DFT results

Ga4NAs2Sb in I-42m, pressurized to 1.5 GPa by PBEsol (remark: without LO-TO splitting) -> highest zone-center phonon frequency 538 cm⁻¹